Simulation summary

[r²SCAN] MgBe₂V₂O₈ (P3̄, no. 147), (011̄1) surface: surface energy = 0.6 J/m2
[r²SCAN] Fe₃Ge₄Sb₃ (Im3̄m, no. 229), (111) surface: surface energy = 0.7 J/m2
[r²SCAN] Ni₄Pt (I4/m, no. 87), (231) surface: surface energy = 2.2 J/m2
[r²SCAN] CaNd₃Sc₄Te₈ (R3m, no. 160), (112̄0) surface: surface energy = 0.6 J/m2